DFT results

formula  space group  method  remark  energy of mixing from GaAs and GaSb in the P63mc structure [meV/atom]
AsGa2Sb  Cm  rev-vdW-DF2  doubtful: it includes the strain energy of another functional's geometry  29.00